First-principles data

reaction Ru(dmbd)(CO)3* → Ru(CO)3* + dmbd* on Ru(0001), dmbd: 2,3-dimethylbutadiene by rev-vdW-DF2 (remark: this method missed its lab check; the path may rise further; only an estimate, as no saddle converged) → ETS − E(gas-phase reactant) -2.50 eV
MoOCl4* → MoCl4* + O* on Mo(111) by rev-vdW-DF2 (remark: this method missed its lab check; it probably has a faster way to split; only an estimate, as no saddle converged; a reactant or product has no intact minimum) → ETS − E(gas-phase reactant) -6.18 eV